We ran r2SCAN+rVV10 on Ir(001) on VSi2(11−21) (remark: this method failed its lab check) and found that its work of separation is 5.20 J/m^2, its min(W_sep, 2γ_metal) is 5.20 J/m^2 and its Young contact angle θY is 62 °.